crystal; case; method; remark; result
C in place of one N atom in the top plane of the N-terminated ε-TaN(10-11) surface; -; RPBE on rescaled rev-vdW-DF2 geometries; the same calculation in rev-vdW-DF2 missed its lab check on pure metals; substitution energy (C taken from gaseous CH4 minus 2 H2, N returned to gaseous NH3 minus 3/2 H2) 2.63 eV
F in place of one Si atom in the top plane of the Si-terminated Mo3Si(110) surface; F relaxes off the site; BEEF-vdW on rescaled rev-vdW-DF2 geometries; the same calculation in rev-vdW-DF2 missed its lab check on pure metals; "substitution energy (F taken from gaseous HF minus ½ H2, Si returned to solid Si) 1.19 eV; segregation energy (from the like site 3.2 Å deep, negative if this site is favored) -3.77 eV"
substitutional Ag atom in the top layer of W(110); -; RPBE on rescaled rev-vdW-DF2 geometries; the same calculation in rev-vdW-DF2 missed its lab check on pure metals; "substitution energy (Ag taken from solid Ag, W returned to solid W) 0.50 eV; segregation energy (from the like site 4.4 Å deep, negative if this site is favored) -2.00 eV"
substitutional Ti atom in the top layer of Al(111); -; BEEF-vdW on rescaled rev-vdW-DF2 geometries; the same calculation in rev-vdW-DF2 missed its lab check on pure metals; "substitution energy (Ti taken from solid Ti, Al returned to solid Al) -0.71 eV; segregation energy (from the like site 4.7 Å deep, negative if this site is favored) 0.55 eV"
B in place of one Ti atom 0.2 Å below the TiN(100) surface; B does not stay on-site when relaxed; r2SCAN+rVV10 on rescaled rev-vdW-DF2 geometries; "the same calculation in rev-vdW-DF2 missed its lab check on pure metals; run without spin, though it may be magnetic"; substitution energy (B taken from gaseous BH3 minus 3/2 H2, Ti returned to solid Ti) 3.02 eV
one magnesium atom incorporated on the titanium sublattice of C54-type TiSi2 at 1.8 Å below the silicon-terminated (111) face; shortest axis a, longest axis c; RPBE on rescaled rev-vdW-DF2 geometries; "the same calculation in rev-vdW-DF2 missed its lab check on pure metals; the clean surface is partly reconstructed"; "substitution energy (Mg taken from solid Mg, Ti returned to solid Ti) 1.88 eV; segregation energy (from the like site 4.7 Å deep, negative if this site is favored) -0.85 eV"
one Ga atom filling a monovacancy 3.0 Å beneath the Ru(10-10) surface; -; rev-vdW-DF2; this method missed its lab check on pure metals; "substitution energy (Ga taken from gaseous GaH3 minus 3/2 H2, Ru returned to solid Ru) -1.34 eV; segregation energy (from the like site 4.6 Å deep, negative if this site is favored) 0.12 eV"
one Ni atom filling a single Co vacancy 3.8 Å beneath the Si-terminated (111) facet of CoSi2; -; rev-vdW-DF2; "this method missed its lab check on pure metals; the thin clean slab is slightly more stable with its upper planes slid"; substitution energy (Ni taken from ferromagnetic solid Ni, Co returned to ferromagnetic solid Co) 0.02 eV